First-principles data

| Crystal | Space group | System | Method | Remark | Uniaxial stress, positive in tension [GPa] |
|---|---|---|---|---|---|
| hexagonal BaTiO3 | P63/mmc | +2% uniaxial strain along [1-100], other dimensions held | PBE | - | 4.666 |
| BiCuSeO | P4/nmm, no. 129 | +1.6% uniaxial strain along [100] | PBE | doubtful | 1.465 |
| CoNiCu2 | Pmm2, no. 25 | -1% uniaxial strain along [100] | PBE | doubtful | -2.053 |
| Ge5SiN8 | Pm | +2.25% uniaxial strain along [010] | PBE | - | 7.910 |
| ordered Sn0.2Ge0.8Te | Cm, no. 8 | -1.2% uniaxial strain along [100] | PBEsol | doubtful | -0.554 |
| LuScTa2O8 | Cm, no. 8 | -3% uniaxial strain along [100], other dimensions held | r²SCAN | - | -8.313 |
| marcasite-type RuTe2 | - | +2.4% uniaxial strain along [100] | PBE | - | 2.935 |
| In2GaSb3 | Imm2, no. 44 | +3.6% uniaxial strain along [100], other dimensions held | AM05 | - | 2.528 |